First-principles data

## Mg6Pd8SbAs (space group No. 10)
rMS-RPBEl results
DOS within ~0.4 eV of EF: 0.342 states/eV per atom

## Na2TcI6 (space group No. 148), 2D slab, number of layers: 1
r2SCAN+rVV10 results
calculated E_gap: 0.00 eV

## CeOs2Si2 (100) surface (space group No. 139), thickness t = 4.2 Å
LDA results
calculated E_gap: 0.00 eV

## Al6BAs7 (space group No. 160), substitutional Ga impurity at the B site, substituted fraction x = 1/4
r²SCAN results
substitution energy E_sub: -2.40 eV